Calculated properties

Formula & Symmetry & Case & Method & Remark & Result \\
\hline
LaRh2P2 (lanthanum rhodium phosphide) & P4/nmm, No. 129 & - & DFT-r2SCAN & - & real part of the relative permittivity at 633 nm -0.03 \\
WTe2 (tungsten telluride) & P-6m2, No. 187 & - & r2SCAN with spin–orbit coupling & The undoped crystal's own electrons and holes change the coefficient by 10 μV/K or more up to 10¹⁹ per cm³ at 900 K, and the second set's often at heavier doping and lower temperature too. Those values hang on the gap, and on giving electrons and holes the same relaxation time. r2SCAN usually makes a gap too narrow & intrinsic Seebeck coefficient along the c axis at 600 K -816 uV/K \\
intermetallic Zr2MnZn & P4/mmm, No. 123 & - & r2SCAN with spin–orbit coupling & - & anisotropy constant K -0.45 MJ/m³; MAE -0.21 meV per magnetic atom \\
ZrMnAs2 & P4/nmm & - & r2SCAN with spin–orbit coupling & - & orbital magnetic moment of manganese with spins along c 0.024 Bohr magnetons; m_orb(Zr) for M ∥ a -0.007 Bohr magnetons; m_orb(Mn) for M ∥ a 0.023 Bohr magnetons \\
intermetallic NiPd4Au & Pmmm, No. 47 & 197Au Mössbauer spectroscopy & DFT-r2SCAN & - & ΔE_Q(Au) -0.30 mm/s; EFG V_zz (Au) -2.70 ×10²¹ V/m²; (V_xx − V_yy)/V_zz at the Au site 0.62 \\
BaAl2Ge2O8 & C2/c & Tb on Ba's site, in the growth that favours it most & r2SCAN with HSE06 band edges & - & defect formation energy E^f for a mid-gap Fermi level 1.51 eV \\
MnFeB (manganese iron boride) & Pnma, No. 62 & - & r2SCAN with spin–orbit coupling & - & anisotropy constant K 0.077 MJ/m³; MAE 0.0069 meV per magnetic atom; magnetocrystalline anisotropy field μ₀H_A 0.10 T; magnetic hardness parameter √(K/(μ₀M_s²)) 0.17; upper bound on (BH)_max 146 kJ/m³ \\
MgAl2TiO6 (magnesium aluminum titanium oxide) & R3, No. 146 & Al on the Ti site, Δμ at the growth limit of lowest defect ΔH_f & r2SCAN with HSE06 band edges & - & defect formation energy E^f for a mid-gap Fermi level 0.37 eV \\
PtGeSe & Pca21 & N on Se's site & DFT-HSE06 & - & (0/1−) level relative to the valence band maximum 0.50 eV; (0/1−) level's depth below the conduction band minimum 0.35 eV \\
Ba2NiPt & R3m & - & r2SCAN with spin–orbit coupling & - & anisotropy constant K -0.056 MJ/m³; MAE -0.048 meV per magnetic atom \\
HfTiO4 (hafnium titanium oxide) & P2/c, No. 13 & substitutional Nb impurity at the Ti site & r2SCAN with HSE06 band edges & further charges may be stable & (1+/0) level relative to the valence band maximum 4.06 eV; (1+/0) level's depth below the conduction band minimum 0.77 eV \\
HgCrPoO6 & C2/c & - & DFT-r2SCAN & - & (V_xx − V_yy)/V_zz at the Po site 0.04 \\
Cu1 P1 Se3 & R-3, No. 148 & - & DFT-HSE06 & - & calculated electronic band gap 0.24 eV \\
In0.3125Al0.5Ga0.1875N–In0.1875Al0.5Ga0.3125N heterointerface on GaN(0001) & - & - & HSE06 with spin–orbit coupling & this method failed a lab check: barrier for holes & barrier height for holes going from In0.3125Al0.5Ga0.1875N to In0.1875Al0.5Ga0.3125N 0.073 eV \\
Pd2Sb (palladium antimonide) & Cmc2_1, No. 36 & - & r2SCAN with spin–orbit coupling & The undoped crystal's own electrons and holes change the coefficient by 10 μV/K or more up to 10²¹ per cm³ at 300 K, up to 10²¹ at 600 K and up to 10²¹ at 900 K, and the second set's often at heavier doping and lower temperature too. Those values, of which some even have their sign reversed, hang on the overlap, and on giving electrons and holes the same relaxation time. HSE06 gives these bands no gap & thermoelectric power of the undoped crystal at 300 K with density-of-states scattering -2 uV/K; thermoelectric power of the undoped crystal at 600 K with density-of-states scattering -9 uV/K \\
Eu1 O8 P2 Sr2 & R-3m, No. 166 & - & r2SCAN+U & - & Curie point 0.39 K; mean-field estimate of the ordering temperature 0.59 K; Weiss temperature 0.59 K; magnon band width 0.064 meV; spin-wave stiffness coefficient 0.16 meV Å²; exchange stiffness parameter 0.00 pJ/m \\